First-principles data

We ran r²SCAN on bismuth at the silicon position (Bi_Si) in Mn5Si3-type Si3Y5 (doped with 16.7% bismuth) and found that its density of states within about 0.4 eV of the Fermi level is 0.577 states/eV per atom.

We ran GGA-PBE on a neutral Al vacancy (next to 12 Al) in TiAl3 (C2/m) (24-atom cell) and found that its density of states within about 0.4 eV of the Fermi level is 0.636 states/eV per atom.

When TiWSi4 (F222) is calculated with GGA-PBE, the density of states within about 0.4 eV of the Fermi level is 0.342 states/eV per atom.

We ran LDA on aluminum at the iridium position (Al_Ir) (site 1 of 2) in tungsten iridium oxide WIr3O8 (Immm, no. 71) (1 out of 6) and found that its density of states within about 0.4 eV of the Fermi level is 0.443 states/eV per atom.